AgLiF2 (Pmn2_1, orthorhombic), (100) surface plane, 9.4 Å thick film
functional: DFT (PBE)
EA: 4.80 eV

GaInP2 (P3m1, trigonal), Cd_Ga (site 3 of 3), Cd doping level: 11.1%
functional: DFT (PBE)
lattice parameter a: 4.068 Å
lattice constant c: 19.95 Å
mean dopant-site bond length (CN = 4): 2.581 Å
atomic volume change ΔΩ/Ω_0: 0.890 %

Mg3SbAs (Cmme)
functional: SCAN
remark: doubtful: the cell and its end members may not have kept one structure
mixing energy relative to Mg3As2 and Mg3Sb2 in the Pn-3m structure: 7.929 meV/atom

Hf3WAl2C2 (P3m1), neutral Hf vacancy (site 2 of 3), 32-atom cell
functional: DFT (r2SCAN)
mean radial displacement of the defect's first coordination shell (positive outward): 0.094 Å
maximum displacement of a host atom from its unrelaxed position: 0.094 Å